C11b WSi₂ with Cu substituted on W sites at the (112)[11̄0] symmetric tilt grain boundary (ground-state solute position, one solute per 0.82 nm² of boundary) was studied in r2SCAN, where its minimum Cu-Si distance from the solute equals 2.44 Å, its minimum Cu-W distance from the solute equals 2.98 Å, its Bader charge on the Cu solute atom equals -0.04 e and its Voronoi volume V_V of solute Cu equals 14.1 Å3. Within PBE0-D3(BJ)//ωB97X-D3(BJ), the gas-phase ion-pair formation e⁻ + PCl2(OtBu) → PCl(OtBu)⁺ + Cl⁻ + e⁻ (remark: not checked against measurements) is found to have a thermochemical onset at 0 K of 7.09 eV. Within r2SCAN, an added Y atom (bonded to 7 O at 2.20 to 2.71 Å; 3.6 Å into the amorphous Al2O3 from the electrode's outer plane) at Y on Al's site (3.6 Å into the amorphous Al2O3 from the electrode's outer plane) in a stack of TiN(001)/a-Al₂O₃/TiN(001) stack with 5.2 extra O atoms per nm² (remark: one small model of the interface; the stack has a lower, rebuilt form; includes a wider rearrangement of the stack; atoms move off their sites) is found to have a ground-state QTAIM charge of Y of 2.29 e and an electron gain Δn at the core-hole site (bands within ~1 eV of E_F) of 0.33. An O atom (neighbours Zn at 1.90 Å (which has 4 O), In at 2.05 Å (5 O), In at 2.08 Å (6 O)) in a-InGaZnO (In:Ga:Zn = 3:1:2) (defect-free, melt-quenched sample 7) was studied in LAK ΔSCF on r²SCAN geometries (remark: not checked against measurements; a learned potential made the glass), where its O 1s XPS binding energy shift vs. the mean over O atoms in the defect-free film equals -0.22 eV. the dissociation of adsorbed CO₂ into adsorbed CO and O on Ir(211) was studied in harmonic transition-state theory on optB88-vdW//rev-vdW-DF2 (remark: the same calculation in rev-vdW-DF2 missed its lab check on barriers), where its log10(k_f/s⁻¹) at 200 °C equals 8.6, its log10(k_f/s⁻¹) at 300 °C equals 9.3, its log10(k_f/s⁻¹) at 400 °C equals 9.8, its log10 of the backward rate constant in site⁻¹ s⁻¹ at 300 °C and unit coverages equals -2.4 and its log10 of the probability of reaction per surface impingement from the gas at 300 °C equals -1.1. An O atom (bonded to 2 In, 1 Ga and 1 Zn; 3.89 Å from the defect) at interstitial H (charge +1; as a hydroxyl; nearest metals Ga at 2.4 Å, In at 2.5 Å, Zn at 2.6 Å, In at 2.6 Å and Zn at 3.0 Å) in a-InGaZnO (In:Ga:Zn = 2:1:1) was studied in LAK on r²SCAN geometries (remark: such values missed their lab check; a learned potential made the glass), where its ¹⁷O quadrupolar coupling constant C_Q equals 2.15 MHz. electron-impact ion-pair formation from gas-phase Al(CF₃)₃ yielding rearranged Al(CF₃)₂⁺ and the CF₃⁻ anion was studied in B2GP-PLYP-D3(BJ)//ωB97X-D3(BJ) (remark: not checked against measurements), where its thermochemical onset at 0 K equals 6.40 eV. An O atom (bonded to 1 In, 1 Ga and 1 Zn at 1.79 to 2.12 Å) in a-InGaZnO (In:Ga:Zn = 2:3:1) (defect-free, melt-quenched sample 1) was studied in r²SCAN with semicore states (remark: such values missed their lab check; a learned potential made the glass), where its ¹⁷O quadrupolar coupling constant C_Q equals -5.32 MHz. Within r²SCAN+rVV10, rock-salt MgO with 3 Be for Mg in 16 formula units (lowest arrangement found, stress-free, space group Cm, pseudocubic axes a ≤ b ≤ c) (remark: this method missed its lab check) is found to have a soft-mode wavenumber along a of 385 1/cm, a frequency of the b-polarised soft phonon of 438 1/cm, a soft-mode frequency ω_s in the c direction of 438 1/cm, a fraction of the a-axis ionic permittivity due to the soft mode of 0.16, a fraction of the b-axis ionic permittivity due to the soft mode of 0.08 and a soft-mode share of the c-axis lattice permittivity of 0.08. I⁻ formation from gaseous TaO₂I by electron-induced ion-pair dissociation, leaving TaO₂⁺ was studied in CCSD(T)//ωB97X-D3(BJ) (remark: not checked against measurements), where its thermochemical onset at 0 K equals 8.76 eV. Within r²SCAN ΔSCF on r²SCAN+rVV10 geometries, a surface O atom (bonded to 2 Zn, and to Mo of the adsorbate; 1.7 Å below the adsorbate-free surface's top heavy atom) beside reacted MoO2Cl2 (split into ClMoO2 (on F, O and Zn) and Cl (on Zn)) on fluorinated wurtzite ZnO(10-10), with 11.9 F per nm² (0.75 nm⁻² coverage) (remark: its lab check passed, but had no case like this; the surface is metastable, as it has a lower form; other products may be lower) is found to have an O 1s core-electron binding energy (CEBE) from the adsorbate-free substrate's vacuum level on a scale anchored to one measured line of 538.00 eV, an O 1s chemical shift referenced to the substrate's own O 1s line of 0.82 eV, an O 1s BE shift from the substrate line (initial-state part only) of 0.75 eV and a relaxation contribution to the O 1s chemical shift with respect to the substrate peak of 0.07 eV. Within a collision-limit estimate on CCSD(T)//PBE0-D3(BJ), the gas-phase reaction GaH2(SiH3) → GaH2 + SiH3 (remark: not checked against measurements) is found to have an upper-limit estimate of log10(k_∞ / s⁻¹) at T = 200 °C of -15.1, an upper-limit estimate of log10(k_∞ / s⁻¹) at T = 300 °C of -9.5 and an upper-limit estimate of log10(k_∞ / s⁻¹) at T = 400 °C of -5.6. The reaction O-H* + Hf(NO3)4 → O-Hf(NO3)3* + HNO3 at a full inhibitor layer of acetic acid (bound by AcOH + OH* → C2H3O2* + H2O; 3.4 per nm²), less one molecule per cell, on amorphous SiO₂ with 4.1 OH/nm² (lateral cell area: 1.45 nm²) was studied in HSE06-D3(BJ)//r²SCAN+rVV10 (remark: not checked against measurements; one patch of a glass that a learned potential made; the slab has a lower form), where its transition-state level, with the zero of energy at the separated reactants equals -0.48 eV, its energy barrier with respect to the adsorbed state equals 0.76 eV, its inhibitor-induced shift in transition-state energy (inhibited minus uninhibited surface, each at its best site) equals -0.13 eV, its ΔE_rxn (separated reactants → adsorbed products) equals -0.52 eV and its reaction energy from the separated reactants to the separated products equals -0.17 eV. the surface reaction CH₃C(ads) + O(ads) → CH₂C(ads) + OH(ads) on Ni(111) was studied in RPBE//rev-vdW-DF2, where its activation energy E_a (reference: reactants adsorbed separately) equals 1.45 eV. single-atom Hf on a suspended graphene monolayer with a 21.8° misorientation tilt grain boundary built from pentagons and heptagons was studied in HSE06+rVV10 on r²SCAN+rVV10 geometries (remark: the same calculation in r2SCAN+rVV10 missed its lab check), where its E_b at the lowest-energy site, relative to the free atom (positive = bound) equals 2.82 eV, its transition-state energy for penetration relative to the free atom equals 2.13 eV, its energy relative to an adatom on the pristine sheet at its deepest site equals -1.20 eV and its energy at the through-sheet saddle point with respect to an adatom on the defect-free sheet equals 3.76 eV. An In atom (bonded to 5 O at 2.07 to 2.23 Å) in amorphous InGaZnO₄ cooled from the melt at 270 K/ps (defect-free, melt-quenched sample 4) was studied in r²SCAN with semicore states (remark: such values missed their lab check, which had only other elements; a learned potential made the glass; the sign means little, as η is near 1), where its C_Q (e²qQ/h) of ¹¹⁵In equals -133 MHz. substitutional Zr on the Al site at the Σ3 (112)[11̄0] symmetric tilt grain boundary of CsCl-type NiAl (substituted for the most compressed Al atom, one solute atom per 0.80 nm² of grain boundary) was studied in r2SCAN (remark: not checked against measurements), where its solute binding energy relative to a substitutional site in bulk NiAl, negative if bound equals -0.06 eV. Within r²SCAN+rVV10, a freestanding (001)-oriented tetragonal Hf₀.₅Zr₀.₅O₂ (P42/nmc) thin film with a thickness of 2 cation layers (3.6 × 3.6 × 5.2 Å cell setting, Hf/Zr ordered in alternate layers, 2 O removed per 26 Å² of each surface and 2 F added per atom removed) (remark: not checked against measurements; the film left that phase as it relaxed, and what it became depends on the search) is found to have an average bond distance in metal layer 1 counting inward from the surface (mean of top and bottom) of 2.095 Å. Within LAK on r²SCAN geometries, an In atom (bonded to 5 O at 2.08 to 2.27 Å) in amorphous indium gallium oxide with an atomic In:Ga ratio of 2:1 (defect-free, melt-quenched sample 1) (remark: such values missed their lab check, which had only other elements; a learned potential made the glass) is found to have a C_Q (e²qQ/h) of ¹¹⁵In of 194 MHz. an antiparallel bilayer of Bi2Se3 on InSe in AbbA BaCbA stacking (stacking notation starts at the bottom, capitals mark anions, common in-plane lattice imposed on the layers) was studied in optB86b-vdW (remark: not checked against measurements), where its valence band maximum with respect to the top-surface vacuum level equals -5.762 eV and its conduction band edge E_c relative to the vacuum level on the upper side equals -5.013 eV. A Ga atom (neighbours O at 1.90, 1.94, 1.99 and 2.03 Å; nearest metal In at 3.03 Å; 1.85 Å from the defect) with the most spin in its sphere at an O vacancy (charge +1; the missing O was bonded to 2 Ga; nearest metals Ga at 1.9 Å, Ga at 2.4 Å, Zn at 2.7 Å, Ga at 2.9 Å and Zn at 3.0 Å) in a-InGaZnO (In:Ga:Zn = 1:4:1) was studied in LAK on r²SCAN geometries (remark: a learned potential made the glass; this form is never the stable one in HSE06), where its s-projected atomic spin population (PAW sphere) equals 0.127 electrons, its p spin population ρ_p inside the atom's PAW sphere equals 0.091 electrons and its d-orbital spin population in the atom's PAW sphere equals 0.004 electrons. The reaction O-H* + Ta(NMe2)5 → O-Ta(NMe2)4* + HNMe2 (first ligand exchange) on hydroxylated monoclinic HfO₂(1̄11) surface with terminal and bridging OH densities of 2.3 and 2.3 nm⁻², respectively (1.31 nm² slab cell) was studied in r²SCAN+rVV10, where its transition-state interatomic distance of the H–N bond made in the reaction equals 1.52 Å, its transition-state interatomic distance of the Ta–O bond made in the reaction equals 2.20 Å, its TS bond length of the O–H bond that is cleaved equals 1.09 Å, its TS bond length of the Ta–N bond that is cleaved equals 2.27 Å and its lower bound on the TS imaginary frequency equals 189 1/cm. Within scalar-relativistic ωB97M-V, the isolated neutral Rh–W diatomic system (pair energy minus the sum of the isolated-atom energies, lowest state found) (remark: not checked against measurements; lacks spin-orbit coupling, which matters here) is found to have a pair potential V(r) at r = 1.1 Å of 136.1 eV, a pair potential V(r) at r = 1.2 Å of 80.96 eV, a pair potential V(r) at r = 1.3 Å of 47.11 eV, a pair potential V(r) at r = 1.4 Å of 26.29 eV, a pair potential V(r) at r = 1.5 Å of 13.61 eV and a pair potential V(r) at r = 1.6 Å of 6.017 eV. the attack of aqueous F⁻ that breaks the Ge–Ge bond of the SiGe cluster model GeH(SiH₃)₂-GeH₃ (explicit solvation by 3 extra waters, 1 molar etchant, direct channel, not via an adduct) was studied in ωB97M-V/SMD//B3LYP-D4 (remark: this method missed its lab check; ωB97M-V's barriers for Ge and SiGe are far above those from measured etch rates), where its effective activation Gibbs energy at 25 °C (maximum rise above the lowest preceding minimum, reactants included) equals 164.0 kJ/mol, its log10 of the Eyring rate constant per bond (s⁻¹) at 25 °C and 1 M etchant equals -15.9 and its per-bond log_10(k_TST/L mol⁻¹ s⁻¹) at 25 °C in the dilute limit equals -15.9.